Computed values

r2SCAN meta-GGA predicts that the (110) surface of B2 RhGa (Pm-3m) (8.5 Å film) has an avg. NN distance r$_{NN}$ of 2.548 Å, a z$_{max}$ − z$_{min}$ of the slab's atomic positions of 6.628 Å and a minimum distance between any two atoms of 2.505 Å.
r2SCAN meta-GGA gives Mo$_4$Cr$_3$ (100) (I4/mmm) (6.0 Å film) an avg. NN distance r$_{NN}$ of 2.418 Å, a z$_{max}$ − z$_{min}$ of the slab's atomic positions of 4.437 Å and a minimum distance between any two atoms of 2.337 Å.
r2SCAN meta-GGA gives Au$_7$Ag$_2$ (0001) (P-31m) (14.2 Å film) an avg. NN distance r$_{NN}$ of 2.892 Å, a z$_{max}$ − z$_{min}$ of the slab's atomic positions of 11.95 Å and a minimum distance between any two atoms of 2.889 Å.
r2SCAN meta-GGA predicts that MnFeGe (010) (Pmmn) (5.7 Å film) has an avg. NN distance r$_{NN}$ of 2.490 Å, a z$_{max}$ − z$_{min}$ of the slab's atomic positions of 4.115 Å and a minimum distance between any two atoms of 2.441 Å.
r2SCAN meta-GGA gives SrPdSi$_3$ (100) (I4mm) (8.5 Å film) an avg. NN distance r$_{NN}$ of 2.584 Å, a z$_{max}$ − z$_{min}$ of the slab's atomic positions of 6.548 Å and a minimum distance between any two atoms of 2.348 Å.
HSE06 hybrid DFT gives La$_4$N$_2$O$_3$ (010) (C2/m) (3.7 Å film) an avg. NN distance r$_{NN}$ of 2.181 Å, a z$_{max}$ − z$_{min}$ of the slab's atomic positions of 1.707 Å and a minimum distance between any two atoms of 2.163 Å.
r2SCAN meta-GGA predicts that Mg$_3$TiRh$_4$ (10-10) (R-3m) (6.3 Å film) has an avg. NN distance r$_{NN}$ of 2.537 Å, a z$_{max}$ − z$_{min}$ of the slab's atomic positions of 5.506 Å and a minimum distance between any two atoms of 2.308 Å.
DFT (PBEsol) predicts that the (100) surface of HfGeS (P4/nmm) (3.6 Å film) has an avg. NN distance r$_{NN}$ of 2.468 Å, a z$_{max}$ − z$_{min}$ of the slab's atomic positions of 3.030 Å and a minimum distance between any two atoms of 2.457 Å.